GaN, ε_biax = -1.6% in the (112̄0) plane by GGA-PBEsol => calculated smallest direct gap 1.999 eV; vs experimental value: unstrained GaN (wurtzite, P63mc): band gap 3.4 eV (at Γ)
tetragonal TiSiC₂ (No. 115), ε_biax = +2% in the (110) plane, all other strains zero by rSCAN => calculated smallest direct gap 0.747 eV